Calculations on rhombohedral AgTaO3 (silver tantalum oxide) (R-3c, rhombohedral) with r2SCAN yield a heat of formation of -2.23 eV per atom. With r2SCAN+rVV10, we obtain for WTe (P63/m) a heat of formation of -0.03 eV per atom. With r2SCAN, we obtain for TiTaMo2 (Fm-3m) a heat of formation of -0.10 eV per atom. With r2SCAN, we obtain for hexagonal ScRhP (scandium rhodium phosphide) (P63/mmc, hexagonal) a heat of formation of -1.22 eV per atom.